As_2O≡Ga• defect near the interface of Al₂O₃ on cation-ended In₀.₅Ga₀.₅As(001), 0.5 Å into the In0.5Ga0.5As from interface 2, the lower cation-terminated (001) face of In0.5Ga0.5As against Al2O3, total charge 0, reaction: Ga• + HCl → Ga-Cl + H by RPBE (remark: one path at one site in one model; the dangling bond's spin starts on another atom; the released atom ends up bonded, not free; not checked against measurements) => activation energy of the forward reaction 0.10 eV
O vacancy near the interface of a HfO₂ and SiO₂ bilayer on Si(001), HfO₂ outermost, 1.1 Å into the amorphous SiO2 from interface 1, the upper (001) face of Si against SiO2, total charge 0, reaction: Si-Si + HF → Si-F + H-Si by HSE (remark: one path at one site in one model; may include a change elsewhere in the stack; not checked against measurements) => activation energy of the forward reaction 0.92 eV, reverse energy barrier 3.53 eV, total-energy change from initial to final state -2.61 eV
regular O site near the interface between amorphous InGaZnO₄ and amorphous SiO₂ on top of it, model 2, 6.6 Å into the amorphous InGaZnO4 from interface 1, total charge +1, reaction: O-H → H on another O, sought towards the channel's middle by HSE (remark: one path at one site in one model; not checked against measurements) => activation energy of the forward reaction 0.31 eV, reverse energy barrier 2.17 eV, total-energy change from initial to final state -1.86 eV
three-coordinated Si defect (2 × N, 1 × O neighbors) near the interface of Si(001) with Si₂N₂O, 3.5 Å into the amorphous Si2N2O from interface 1, total charge +1, reaction: among the atoms of Si-H + H on an anion, a step that breaks O-H and forms H-H by HSE (remark: one path at one site in one model; a more direct path may be much lower; the H2 is bound to the site; not checked against measurements) => activation energy of the forward reaction 0.67 eV
an N dangling bond (backed by three Ga) near the interface of Si3N4 on the polar faces of GaN, 0.9 Å into the GaN from interface 2, the N face, (000-1), of GaN against Si3N4, total charge 0, reaction: N-H → bare N + H on a nearby anion by r²SCAN (remark: one path at one site in one model; not checked against measurements) => activation energy of the forward reaction 0.45 eV, reverse energy barrier 0.32 eV, total-energy change from initial to final state 0.13 eV
regular Si-O bond near the interface of SiO2 on Si0.5Ge0.5(001) strained to Si, 0.6 Å into the Si0.5Ge0.5 from interface 1, total charge 0, reaction: Si-O + H2 → Si-H + H-O by RPBE (remark: one path at one site in one model; the reactants have a lower arrangement; not checked against measurements) => activation energy of the forward reaction 2.20 eV, total-energy change from initial to final state 1.58 eV
O vacancy near the amorphous HfO₂/amorphous In₃GaZn₂O₈ interface, 0.0 Å into the amorphous HfO2 from interface 2, total charge +2, reaction: H in the O vacancy + H on a nearby anion → the vacancy + H2 by r²SCAN (remark: one path at one site in one model; the reactants have a lower arrangement; not checked against measurements) => activation energy of the forward reaction 0.30 eV, total-energy change from initial to final state 0.14 eV
a Si dangling bond (backed by two N and one O) near the interface of Si4O5N2 on Si(001), 4.1 Å into the amorphous Si4O5N2 from interface 1, total charge 0, reaction: Si-H + H′2 → Si-H′ + HH′ by r²SCAN+rVV10 (remark: one path at one site in one model; not checked against measurements) => activation energy of the forward reaction 1.92 eV, reverse energy barrier 3.02 eV, total-energy change from initial to final state -1.10 eV
regular network Hf-O bond near the interface of a-InGa₃Zn₂O₈ with an a-HfO₂ overlayer, 1.7 Å into the amorphous HfO2 from interface 1, total charge 0, reaction: Hf-O + H2 → Hf-H + H-O by HSE (remark: one path at one site in one model; not checked against measurements) => activation energy of the forward reaction 1.30 eV, reverse energy barrier 0.71 eV, total-energy change from initial to final state 0.59 eV
a Ge dangling bond (backed by three Ge) near the interface of GeO2 on Ge(001), 1.5 Å into the Ge from interface 2, total charge 0, reaction: Ge• + H2 → Ge-H + H by HISS (remark: one path at one site in one model; the released atom ends up bonded, not free; more than one step, with one saddle converged; not checked against measurements) => activation energy of the forward reaction 1.50 eV
host-network oxygen near the interface of a-In₂O₃ covered by a-HfO₂, 6.5 Å into the amorphous In2O3 from interface 2, total charge +1, reaction: O-H → H on another O, sought towards the channel's middle by r²SCAN (remark: one path at one site in one model; may include a change elsewhere in the stack; a doubtful saddle; no saddle lies above both ends; not checked against measurements) => activation energy of the forward reaction 0.00 eV, reverse energy barrier 0.88 eV
an O vacancy near the interface of amorphous HfO2 on amorphous SiO2, 5.4 Å into the amorphous SiO2 from interface 1, total charge 0, reaction: Si-Si + H2 → Si-H + H-Si by HISS (remark: one path at one site in one model; not checked against measurements) => activation energy of the forward reaction 3.51 eV
a C dangling bond (backed by three Si) near the interface of SiO2 on the polar faces of 4H-SiC, 0.8 Å into the 4H-SiC from interface 2, the C face, (000-1), of 4H-SiC against SiO2, total charge 0, reaction: C• + HF → C-F + H by r²SCAN (remark: one path at one site in one model; not checked against measurements) => activation energy of the forward reaction 2.71 eV, reverse energy barrier 0.73 eV, total-energy change from initial to final state 1.98 eV
Ge•(Si₂Ge) dangling bond near the relaxed Si₀.₂₅Ge₀.₇₅(001)/SiO₂ boundary, 0.9 Å into the Si0.25Ge0.75 from interface 1, total charge 0, reaction: Ge• + H2 → Ge-H + H by r²SCAN+rVV10 (remark: one path at one site in one model; the released atom ends up bonded, not free; the same calculation in HSE06 missed its lab check) => activation energy of the forward reaction 0.66 eV
O vacancy near the amorphous HfO₂/amorphous Al₂O₃ interface, 1.9 Å into the amorphous Al2O3 from interface 1, total charge 0, reaction: the O vacancy + H2 → 2 H on its cations by r²SCAN (remark: one path at one site in one model; not checked against measurements) => activation energy of the forward reaction 0.80 eV, reverse energy barrier 2.05 eV, total-energy change from initial to final state -1.26 eV
near-interface trivalent silicon (two Si back bonds, one O back bond), SiO₂ on Si(001), 1.2 Å into the Si from interface 1, total charge 0, reaction: Si-H + H′2 → Si-H′ + HH′ by r²SCAN+rVV10 (remark: one path at one site in one model; the same calculation in HSE06 missed its lab check) => activation energy of the forward reaction 2.06 eV, reverse energy barrier 1.44 eV, total-energy change from initial to final state 0.62 eV
regular network Zn-O bond near the interface of a-InGaZn₄O₇ with an a-HfO₂ overlayer, 0.2 Å into the amorphous HfO2 from interface 1, total charge 0, reaction: among the atoms of Zn-O + H2O, a step that breaks O-Hf and O-H and forms Ga-O, Zn-O, Zn-O, O-Hf and O-H by HISS (remark: one path at one site in one model; a more direct path may be much lower; an end point may not be fully relaxed; not checked against measurements) => activation energy of the forward reaction 0.87 eV
near-interface Si dangling-bond defect (two Ge neighbors, one Si neighbor) in HfO₂/SiO₂/strained Si₀.₇₅Ge₀.₂₅(001) (lattice-matched in plane to Si), 0.6 Å into the Si0.75Ge0.25 from interface 4, the lower (001) face of Si0.75Ge0.25 against SiO2, total charge 0, reaction: Si-F + H2O → Si-OH + HF by HISS (remark: one path at one site in one model; not checked against measurements) => activation energy of the forward reaction 1.75 eV, reverse energy barrier 1.42 eV, total-energy change from initial to final state 0.33 eV
a Ge dangling bond (backed by two Si and one Ge) near the interface of SiO2 on relaxed Si0.75Ge0.25(001), 1.4 Å into the Si0.75Ge0.25 from interface 1, total charge 0, reaction: Ge• + H2 → Ge-H + H by HSE (remark: one path at one site in one model; the released atom ends up bonded, not free; an end point may not be fully relaxed; the reactants have a lower arrangement; this method missed its lab check) => activation energy of the forward reaction 1.32 eV, total-energy change from initial to final state 0.41 eV
regular Ga-O bond near the interface of Al2O3 on GaN(0001), 0.1 Å into the amorphous Al2O3 from interface 1, the Ga face, (0001), of GaN against Al2O3, total charge 0, reaction: Ga-O + H2 → Ga-H + H-O by r²SCAN+rVV10 (remark: one path at one site in one model; not checked against measurements) => activation energy of the forward reaction 0.88 eV, reverse energy barrier 0.22 eV, total-energy change from initial to final state 0.66 eV
Ga dangling bond with two As and one O back-bond near the Al₂O₃/Ga-terminated GaAs(001) interface, 0.5 Å into the GaAs from interface 2, the lower cation-terminated (001) face of GaAs against Al2O3, total charge 0, reaction: Ga-H → bare Ga + H on a nearby anion by r²SCAN (remark: one path at one site in one model; not checked against measurements) => activation energy of the forward reaction 1.51 eV, reverse energy barrier 0.16 eV, total-energy change from initial to final state 1.35 eV
a regular In-O bond near the interface of amorphous Al2O3 on amorphous InGaZnO4, 2.0 Å into the amorphous InGaZnO4 from interface 1, total charge 0, reaction: In-O + H2O → In-OH + H-O by RPBE (remark: one path at one site in one model; the bonds that change differ from those named; not checked against measurements) => activation energy of the forward reaction 0.31 eV, reverse energy barrier 0.42 eV, total-energy change from initial to final state -0.11 eV
O vacancy near the amorphous Al₂O₃/amorphous InGaZn₄O₇ interface, 1.3 Å into the amorphous Al2O3 from interface 2, total charge +1, reaction: H in the O vacancy → the vacancy + H on a nearby anion by HISS (remark: one path at one site in one model; not checked against measurements) => activation energy of the forward reaction 2.06 eV
O vacancy near the amorphous HfO₂/amorphous InGaZnO₄ interface, 1.1 Å into the amorphous HfO2 from interface 1, total charge +2, reaction: H in the O vacancy + H on a nearby anion → the vacancy + H2 by HISS (remark: one path at one site in one model; the H2 is bound to the site; not checked against measurements) => activation energy of the forward reaction 0.76 eV, reverse energy barrier 0.08 eV, total-energy change from initial to final state 0.68 eV
regular Si-O bond near the interface of SiO2 on the polar faces of GaN, 1.3 Å into the amorphous SiO2 from interface 1, the Ga face, (0001), of GaN against SiO2, total charge 0, reaction: among the atoms of Si-O + H2, a step that breaks Ga-O and H-H and forms Ga-H and O-H by HISS (remark: one path at one site in one model; a more direct path may be much lower; not checked against measurements) => activation energy of the forward reaction 2.71 eV, reverse energy barrier 2.64 eV
O vacancy near the amorphous La₂O₃/amorphous SiO₂ interface, 3.1 Å into the amorphous La2O3 from interface 1, total charge +1, reaction: H in the O vacancy → the vacancy + H on a nearby anion by r²SCAN (remark: one path at one site in one model; a lower spin state wasn't relaxed; not checked against measurements) => activation energy of the forward reaction 2.64 eV, reverse energy barrier 0.15 eV, total-energy change from initial to final state 2.49 eV
O vacancy near the amorphous Al₂O₃/amorphous InGa₃Zn₂O₈ interface, 1.3 Å into the amorphous Al2O3 from interface 2, total charge +1, reaction: H in the O vacancy → the vacancy + H on a nearby anion by r²SCAN (remark: one path at one site in one model; not checked against measurements) => activation energy of the forward reaction 1.92 eV, reverse energy barrier 0.77 eV, total-energy change from initial to final state 1.15 eV
regular network In-O bond near the interface of a-In₃GaZn₂O₈ with an a-Al₂O₃ overlayer, 3.3 Å into the amorphous In3GaZn2O8 from interface 2, total charge 0, reaction: among the atoms of In-O + HF, a step that breaks Zn-O and O-H and forms Zn-O, Zn-O and O-H by RPBE (remark: one path at one site in one model; a more direct path may be much lower; not checked against measurements) => activation energy of the forward reaction 1.08 eV, reverse energy barrier 1.24 eV